Calculated properties

| Formula | Symmetry | System | Theory | Remark | Result |
|---|---|---|---|---|---|
| SnZn₂GeAs₄ | C2, #5 | - | DFT-PBEsol | - | cell volume per atom 23.8 A^3/atom |
| Nb₂GaC (niobium gallium carbide) | R3̄m, #166 | - | DFT-HSE06 | - | ΔE_f -0.59 eV atom⁻¹ |
| VZnGa | P63/mmc | at 6 GPa | DFT-HSE06 | - | net magnetic moment μ 0.72 μ_B/atom |
| Ag₂Pd₅Sb | I4/mmm, #139 | - | PET-MAD-S 1.6 (machine-learned potential) | - | bulk modulus 130 GPa |
| Fr2HfH6 | P-3m1 | - | PET-MAD-S 1.6 (machine-learned potential) | - | bulk modulus 11 GPa |
| NaAuS | P63/mmc | - | DFT-PBEsol | without LO-TO splitting | maximum zone-center phonon frequency (no LO-TO splitting) 176 cm^-1 |
| cubic perovskite barium titanate | - | -2.4% biaxial strain in the (001) plane | DFT-r2SCAN | doubtful | directional harmonic mean hole mass ⟨1/m_h*⟩⁻¹ 1.191 m0; E_strain 17.88 meV atom⁻¹ |
| VAgS₂ | R3m, #160 | - | PET-OMat-S (machine-learned potential) | without LO-TO splitting | maximum zone-center phonon frequency (no LO-TO splitting) 430 cm^-1 |
| LiRbGeF₆ | P312, #149 | - | DFT-PBEsol | - | RI at 193 nm 1.615; extinction coefficient at 193 nm 0.006; zero-frequency electronic refractive index (directional average) 1.392; Δn (n_e − n_o) -0.005 |
| GaAl₃Ni₄Mn₄Nb₄ | P4̄3m, #215 | - | DFT-r2SCAN | - | bulk modulus 204 GPa |
| La₂Mn₂CGa₂ | C2/m, #12 | - | DFT-r2SCAN | - | electronic density of states near the Fermi level (within about 0.2 eV) 0.697 states/eV per atom; spin polarization around the Fermi energy -16.88 %; largest single-site spin moment (m_max) 2.760 μB |
| In₅PdY₃ | P6̄2m, #189 | - | MACE-MPA-0 (machine-learned potential) | - | cell volume per atom 24.6 A^3/atom |
| CuSmO₃ | Pm3̄m, #221 | - | DFT-PBEsol | - | electronic density of states near the Fermi level (within about 0.2 eV) 1.464 states/eV per atom; spin polarization around the Fermi energy 85.41 %; largest single-site spin moment (m_max) 5.108 μB |
| titanite-type CaGe₂O₅ | C2/c, #15 | at 12 GPa | DFT-r2SCAN | - | directional harmonic mean hole mass ⟨1/m_h*⟩⁻¹ 2.636 m0; median of the energy distribution of optical transitions 11.27 eV |
| Cu₄Ag₃Ni | Pmm2, #25 | - | DFT-PBEsol | - | cell parameter a 3.728 Å; lattice parameter b 3.779 Å; c-axis lattice parameter 7.518 Å; theoretical density 9.979 g/cm³; mean NN distance 2.595 Å |
| SeOCl₂ | Pca2₁, #29 | - | rev-vdW-DF2 | - | CBM effective mass 1.45 m0 |
| V₂Ag₂MgBaO₈ | P3̄, #147 | -0.8% uniaxial strain along [0001] | TASK | - | calculated smallest valence-to-conduction band gap at the same k-point 3.617 eV |
| Rb₂Tl₂TeSe | C2/c, #15 | - | r2SCANh | - | calculated band gap 1.04 eV |
| PtSnTiS₆ | R3, #146 | +2% biaxial strain in the (0001) plane, other dimensions held | rev-vdW-DF2 | - | directional harmonic mean hole mass ⟨1/m_h*⟩⁻¹ 1.034 m0; E_strain 6.932 meV atom⁻¹; avg. in-plane stress (+ = tension) 2.768 GPa |
| Cd₂Ni₃Cu₃ | Pmmm, #47 | - | DFT-r2SCAN | - | electronic density of states near the Fermi level (within about 0.2 eV) 0.486 states/eV per atom; Hill-averaged shear modulus G_H 57.03 GPa; Young's modulus (Voigt–Reuss–Hill average) 151.8 GPa; VRH Poisson's ratio 0.330; aggregate compressional wave velocity V_P 4.869 km s⁻¹; transverse wave speed c_T in a polycrystalline solid 2.450 km s⁻¹ |
| MoMnCrO6 | P312 | - | PBEsol+DMFT | not the ground state | largest local d moment surviving at long times in the paramagnet 3.111 μB; max. instantaneous d moment 3.289 μB |
| GaZnLiRh | Pm, #6 | - | DFT-r2SCAN | - | electronic density of states near the Fermi level (within about 0.2 eV) 0.267 states/eV per atom |
| C₇H₇N₅O₂S | P1̄, #2 | at 1.5 GPa | HSEsol | - | calculated smallest valence-to-conduction band gap at the same k-point 4.744 eV |
| CuMg₃O₄ | Cmmm, #65 | - | AM05 | - | net magnetic moment μ 0.12 μ_B/atom |